First-principles data

At the r²SCAN level, the (100) surface of LuBiO3 (space group Pnma) (ending in 2 O over BiO, 2 Lu, BiO, 2 O, 2 O and BiO, from the bulk band edges) shows an ionization potential (IP) of 6.0 eV. At the r2SCAN with HSE06 band edges level, N_S in Mg₂ZnSe₂S (space group Cmc2₁, no. 36) (growth conditions most conducive to defect formation) (remark: further charges may be stable) shows a charge-state +3 formation energy (E_F at the VB maximum) of 3.05 eV, a charge-state +2 formation energy (E_F at the VB maximum) of 2.64 eV, a charge-state 0 formation energy (E_F at the VB maximum) of 2.46 eV and a charge-state -1 formation energy (E_F at the VB maximum) of 3.30 eV. According to r2SCAN+U, the (011̄2) surface plane of CaNi(CO₃)₂ (space group R3̄, no. 148) (outermost layer C, subsurface O) has a calculated energy gap at the surface of 3.49 eV. According to r2SCAN with HSE06 band edges, N_O in SrSnO₃ (space group Cmcm, no. 63) (site (0, 0.37, 0.55), multiplicity 8, Wyckoff letter f) (remark: further charges may be stable) has a PL band width W(300 K) for hole capture by the -1 state of 0.58 eV. At the r2SCAN+rVV10 with HSE06 band edges level, Ti_V in V₂O₅ (space group Pnma, no. 62) (Wyckoff 4c, x = 0.07, y = 0.25, z = 0.11, at equilibrium with the competing phases the host would decompose into) shows a charge-state +2 formation energy (E_F at the VB maximum) of -1.39 eV, a charge-state 0 formation energy (E_F at the VB maximum) of 2.30 eV and a charge-state -1 formation energy (E_F at the VB maximum) of 3.64 eV. According to r²SCAN, a random mixed crystal of (Ba₀.₆₅Sr₀.₃₅)₂CuO₃ (space group Immm, no. 71) has an enthalpy of mixing of 15.9 meV atom⁻¹, an enthalpic interaction parameter of 0.209 eV per shared site, a net magnetic spin moment μ_spin of 0.00 Bohr magnetons per atom, a mass per unit volume of 6.02 g/cm^3 and a relative volume of mixing ΔV_mix/V_Vegard of 0.3 %. According to HSE06, the (112̄0) surface plane of BiAlO₃ (space group R3m, no. 160) (outermost layer O, subsurface BiAlO, from the bulk band edges) has an ionization potential (IP) of 7.0 eV. According to r2SCAN+U, the (011̄2) surface plane of CoHfF₆ (space group R3̄m, no. 166) (outermost layer a half-occupied layer of F, subsurface CoHfF₄) has an outward displacement of the outermost F atoms relative to the slab centre of 0.02 angstrom. At the r²SCAN level, the (001) surface plane of NdAu₂Ge₂ (space group I4/mmm, no. 139) (outermost layer a half-occupied layer of Au, subsurface Ge) shows an E_surf of 0.7 J m⁻². According to r2SCAN+rVV10, the (011) surface of Sr3Ag4Sb4 (space group Immm) (ending in SrAg over Sb) has a WF of 3.8 eV. At the r2SCAN+rVV10 with HSE06 band edges level, F_S in Ba₄SeS₃ (space group Cmmm, no. 65) (4e site at (0.25, 0.25, 0), most favorable growth conditions for the defect) (remark: further charges may be stable) shows a formation energy ΔE_f with the Fermi level at the center of the bandgap of -0.59 eV. At the r2SCAN with HSE06 band edges level, V_S in AuGaS₂ (space group Cc, no. 9) (site at 0.26 0.17 0.77, multiplicity 4, Wyckoff letter a) (remark: further charges may be stable) shows a ZPL (h⁺ capture at q = -1) of 1.48 eV, a reorganisation energy λ for hole capture by a centre of charge -1 of 0.37 eV, a mean phonon energy of the q → q + 1 hole-capture transition with q = -1 of 26 meV, a lower bound on the Huang–Rhys factor S for hole capture in charge state -1 of 14.5, a classical hole capture barrier (q = -1) of 0.83 eV and a photoluminescence peak energy for radiative recombination of a valence-band hole with the defect in charge state -1 of 1.11 eV. According to r2SCAN with HSE06 band edges, Nᵢ in BeCN₂ (space group I4̄2d, no. 122) has a zero-phonon line (ZPL) for electron capture at q = 0 of 3.81 eV, a structural relaxation energy after a defect of charge 0 captures an electron of 1.35 eV, a mean phonon energy of the q → q − 1 electron-capture transition with q = 0 of 109 meV, a lower-bound Huang-Rhys factor for capture of an electron by the defect with charge 0 of 12.3, a classical barrier for nonradiative electron capture in the 0 charge state of 1.13 eV and an emission peak energy for radiative electron capture in charge state 0 of 2.46 eV. According to r2SCAN+rVV10, HfTa₂Te₆ (space group C2/m, no. 12) has an E_exf per unit area of 23.0 meV/Å², an E_exfol/atom of 95 meV atom⁻¹, an exfoliation energy from a more stable stacking of 23.9 meV/Å², a N(E_F) of the monolayer of 0.48 per eV per atom and a work function W of the 2D sheet of 4.73 eV. At the r2SCAN with HSE06 band edges level, Mo_V in Ba₅V₃O₁₂F apatite shows a PL band width W(300 K) for hole capture by the 0 state of 0.77 eV. According to r2SCAN+rVV10 with HSE06 band edges, Cl_O in C₆H₁₂O₂ (space group P1̄, no. 2) (2i Wyckoff site with reduced coordinates (0.37, 0.2, 0.49)) has an E(1+/0) - E_VBM of 2.81 eV, an E_CBM - E(1+/0) of 4.32 eV, an E(0/1-) - E_VBM of 5.46 eV and an E_CBM - E(0/1-) of 1.66 eV. At the HSE06 level, Mn_In in RbIn₅S₈ (space group C2/m, no. 12) (4i Wyckoff site with reduced coordinates (0.15, 0, 0.42)) shows an E(3+/0) - E_VBM of 0.66 eV, an E_CBM - E(3+/0) of 1.67 eV, an E(0/1-) - E_VBM of 0.94 eV and an E_CBM - E(0/1-) of 1.39 eV. At the r2SCAN with HSE06 band edges level, Oᵢ in Dy₂OS₂ (space group Pnma, no. 62) (remark: further charges may be stable; 4f levels left out) shows an E(0/2-) - E_VBM of 2.10 eV and an E_CBM - E(0/2-) of 1.03 eV. According to r²SCAN, the (11-20) surface of CdAl4P4Se (space group R3m) (ending in CdAl4P4Se over CdAl4P4Se) has a bulk CBM minus lowest unoccupied surface-state energy of 0.35 eV and a direction-averaged surface stress (tensile positive) of 0.8 N/m. At the r²SCAN level, the Al_Y–Zr_Y center in C-type Y₂O₃ shows an energy of the lowest-lying structure found with net charge +1 and pair distance 5.31 Å, referenced to the closest pair of 0.18 eV and an energy of the lowest-lying structure found with net charge +1 and pair distance 5.35 Å, referenced to the closest pair of 0.13 eV. At the HSE06 level, the La_Zr–N_O center in monoclinic ZrO₂ (remark: the host may rearrange around La_Zr–N_O(+4)) shows a binding energy (energy released on pairing) for (La_Zr–N_O) (q = +4) from La_Zr (q = -1) + N_O (q = +5) of 1.35 eV. According to r²SCAN, the (001) surface plane of UMn₂Si₂ (space group I4/mmm, no. 139) (outermost layer a half-occupied layer of U, subsurface Si) has a sphere-integrated magnetisation of the outermost uranium atoms of 2.51 μB. At the r²SCAN level, the (010) surface of La3Os (space group Pnma) (ending in La over LaOs) shows an E_surf of 0.7 J m⁻². At the HSE06 level, V_Be in Ag₂BeSiS₄ (space group I4̄, no. 82) (remark: further charges may be stable) shows an E(2+/0) - E_VBM of 0.28 eV, an E_CBM - E(2+/0) of 3.10 eV, an E(0/1-) - E_VBM of 0.59 eV, an E_CBM - E(0/1-) of 2.79 eV, an E(1-/2-) - E_VBM of 0.91 eV and an E_CBM - E(1-/2-) of 2.47 eV.